## rhombohedral Ni3C, under biaxial strain of +2% in the (10-10) plane
PBEsol results
remark: without LO-TO splitting
highest zone-center phonon frequency: 704 cm-1

## Fe2AlSi (space group P4/mmm), -3.6% biaxial strain in the (100) plane
HSE06 results
remark: without LO-TO splitting
highest zone-center phonon frequency: 472 cm-1

## Mg2SnGeN4 (space group #31), -0.5% axial strain in the [100] direction
r2SCAN results
remark: without LO-TO splitting
highest zone-center phonon frequency: 732 cm-1

## Se5S3 (space group P1)
PET-OMAD-S+D3(BJ) (machine-learned potential) results
remark: without LO-TO splitting
highest zone-center phonon frequency: 403 cm-1